Q: What does DD-PBE0 on HSE06 geometries give for Zn on Sn's site next to a vacancy of O in rutile SnO2 (space group P42/mnm) (charge +1, spin 1/2, about Cs symmetry, nucleus: Sn with 6 O at 1.99 to 2.17 Å, 2.17 Å from the atom with the most spin) (remark: the isotropic part lacks core polarization)?
A: The isotropic component of the tin-119 hyperfine tensor is 126 MHz and the A<sub>dip</sub>(¹¹⁹Sn) (A∥ = A<sub>iso</sub> + 2A_dip) is 6.35 MHz.